[r2SCAN+rVV10] antipolar Pbca HfO2 (211) slab in vacuum (5 cation layers), Miller indices refer to a 10.0 × 5.2 × 5.0 Å cell, 4 O per 89 Å² cell on each surface replaced by 2 F each (remark: not checked against measurements): surface stress f along the 7.25 Å cell axis (f > 0 for tension) = 3.02 N/m, surface stress ⊥ 7.25 Å cell edge (+ tensile, − compressive) = 1.56 N/m, magnitude of the shear component of the surface stress along the 7.25 Å axis = 1.06 N/m